Computed values

CaCdAsH [P6<sub>3</sub>mc], uniaxial [11-20] strain of +1.5%, laterally clamped by r2SCAN+D3(BJ) => energy relative to the unstrained structure 1.431 meV per atom, uniaxial stress (+ tensile, − compressive) 1.524 GPa
SrMgSi4 [P6/mmm] by PBEsol+D3 => density of states within about 0.2 eV of the Fermi energy 0.467 states/eV per atom
HgScAu<sub>2</sub>Si<sub>2</sub> [P-6m2] by DFT (PBEsol) => ΔE<sub>f</sub> -0.40 eV/atom
Ga<sub>2</sub>GeSe [I-42d] by PBEsol+D3 => average volume per atom 23.4 Å³ per atom
Cs<sub>2</sub>LiAlCl<sub>6</sub> [Fm-3m] by DFT-LDA => average volume per atom 23.3 Å³ per atom
ZnO [P3m1] by HSE06 hybrid DFT => calculated E<sub>gap</sub> 2.39 eV; vs lab value: ZnO (hexagonal): band gap = 3.2 eV (300 K, direct)
LiAgMoO<sub>4</sub> [I-4] by DFT-LDA => calculated direct gap E<sub>g</sub>,dir 2.959 eV
Ca<sub>3</sub>AuAl<sub>3</sub>Ge<sub>2</sub> [P-62m] by DFT (PBEsol) (remark: without LO-TO splitting) => highest Γ-point phonon frequency 311 cm⁻¹